Calculated properties

We ran GGA-PBEsol on Rb2CuP in Cmcm, No. 63 and found that its hole mass (harmonic mean over directions) is 1.510 m_e.
We ran r2SCAN meta-GGA on CsKNb2N4 in F-43m, No. 216 (remark: doubtful) and found that its hole mass (harmonic mean over directions) is 0.510 m_e.
When In2SeSH2 in Pm, No. 6 (2/2 superlattice) is calculated with HSE06+D3, the hole mass (harmonic mean over directions) is 2.661 m_e.
When RbGaS2 in Ama2, No. 40 is calculated with GGA-PBEsol, the hole mass (harmonic mean over directions) is 1.514 m_e.
When Rh2PtTi2Al2 in P2_1/m, No. 11 (2/2 superlattice) is calculated with HISS+SOC, the hole mass (harmonic mean over directions) is 0.968 m_e.
We ran TASK on Hg2Mg4S2Te3Se in Cm, No. 8 and found that its hole mass (harmonic mean over directions) is 0.327 m_e.
We ran LAK on ScGaNb2O8 in P2, No. 3 (1/1 superlattice) (remark: doubtful) and found that its hole mass (harmonic mean over directions) is 2.252 m_e.
When Ba2Mg2BiSbH2 in P4mm (1 + 1 superlattice) is calculated with r2SCAN meta-GGA, the hole mass (harmonic mean over directions) is 0.365 m_e.
When CsKNbVN4 in F-43m, No. 216 (1/1 superlattice) is calculated with HSE06 hybrid DFT (remark: doubtful), the hole mass (harmonic mean over directions) is 0.391 m_e.
We ran AM05 on Cs2LaReN4 in I-4, No. 82 and found that its hole mass (harmonic mean over directions) is 1.077 m_e.
We ran r2SCAN+rVV10 on Cd3Hg3S4Se2 in P1, No. 1 (1/1 superlattice) and found that its hole mass (harmonic mean over directions) is 0.111 m_e and its median energy of the optical transitions is 4.014 eV.
We ran mBJ on Ba2Sr2AgAuO4F2 in C2/m, No. 12 (4/4 superlattice) and found that its hole mass (harmonic mean over directions) is 2.173 m_e.
When Cs2Pb2AsP in R3m, No. 160 (1/1 superlattice) is calculated with r2SCAN meta-GGA, the hole mass (harmonic mean over directions) is 0.483 m_e.
When NaLiPbGeBr6 in R3, No. 146 is calculated with r2SCAN meta-GGA, the hole mass (harmonic mean over directions) is 0.795 m_e.
When SiGeS4 in P-3m1, No. 164 (1/1 superlattice) is calculated with TM, the hole mass (harmonic mean over directions) is 0.523 m_e.
We ran GGA-PBEsol on Pb2CdHgS3Se in R3m, No. 160 (1/1 superlattice) (remark: doubtful: the gap is so narrow that the bands may be inverted) and found that its hole mass (harmonic mean over directions) is 0.412 m_e.